Calculated properties

Task: estimate the r2SCAN result for Ag5Sn in Cmmm.
Answer: average DOS within approximately ±0.4 eV of the Fermi level 0.287 states/eV per atom

Q: What does r2SCAN give for Rb2HfF4Br2 in C2/m?
A: The crystallographic density D_x is 4.408 g/cc, the avg. NN distance r_NN is 2.327 Å, the cell parameter a is 13.23 Å, the cell length b is 6.337 Å, the lattice parameter c is 5.265 Å and the lattice angle β of the conventional cell is 93.04 °.